First-principles data

Task: estimate the HSE06 result for Cr(i) in ordered Mg0.25Zn0.75Se (space group P-43m) (chemically ordered alloy).
Answer: shortest Cr–Se bond length, q = +2 2.66 Å and shortest Cr–Se bond length, q = +1 2.51 Å

Q: What does r²SCAN+rVV10 give for Cr(i) in rhombohedral dibismuth triselenide (space group R-3m)?
A: The shortest Cr–Se bond length, q = +3 is 2.60 Å, the shortest Cr–Se bond length, q = +2 is 2.63 Å and the shortest Cr–Se bond length, q = +1 is 2.67 Å.